DFT-PBEsol predicts that RbZrBr3 (space group P63/mmc) has a V/N of 30.5 Å^3/atom.